Simulation summary

compound & case & functional & remark & result \\
\hline
N on O's site in a stack of amorphous HfO2 between W(110) electrodes & 1.1 Å from the electrode's outer plane at interface 1, at a site bonded to 1 Hf + 3 W, 8.8×10¹³ per cm² & DFT-r2SCAN & one site in one model; only its sign was checked against measurements & shift of the electron barrier (positive if the effective work function rises) 0.08 eV \\
low-density amorphous InGaZnO4 (5.24 g/cm³) & O atom (bonded to 1 In and 3 Zn; 3.15 Å from the defect) at interstitial H (charge -1; as a hydroxyl; nearest metals Zn at 2.4 Å, Ga at 2.6 Å, In at 2.6 Å, In at 2.7 Å and Ga at 2.9 Å) & DFT-r2SCAN & such values missed their lab check; a learned potential made the glass; metals trap two of the electrons, and in HSE06 such forms are almost never as stable as charge +1 & quadrupole coupling C_Q of ¹⁷O 1.90 MHz; field-gradient asymmetry η 0.85 \\
bare Mo(110) versus α-cristobalite SiO2(101) with 4.9 Si-H per nm² & initial uptake of MoCl5 after the inhibitor aniline (100 Pa; a full layer wherever it stays), at 10 Pa precursor & transition-state theory on rev-vdW-DF2//r2SCAN+rVV10 (no better than guessing on published processes) & this method missed its lab check on sticking probabilities; first steps on ideal surfaces, not a film's selectivity; the limits are for a further step that takes 1 s or no time; this approach missed its lab check on selectivity & lower limit of log10 of the uptake rate on Mo(110) over that on H-terminated cristobalite (250 °C) 7.1; lower limit of log10 of the uptake rate on Mo(110) over that on H-terminated cristobalite (400 °C) 5.4; lower limit of log10 of the uptake rate on Mo(110) over that on H-terminated cristobalite (550 °C) 4.4; upper limit of log10 of the uptake rate on Mo(110) over that on H-terminated cristobalite (250 °C) 14.5; upper limit of log10 of the uptake rate on Mo(110) over that on H-terminated cristobalite (400 °C) 8.9; upper limit of log10 of the uptake rate on Mo(110) over that on H-terminated cristobalite (550 °C) 7.3 \\
electron-induced dipolar dissociation of gaseous C2H3Cl into Cl⁻ and C2H3⁺ & parent molecule: chloroethylene & PBE0-D3(BJ)//ωB97X-D3(BJ) & not checked against measurements & thermochemical threshold energy at 0 K 9.21 eV \\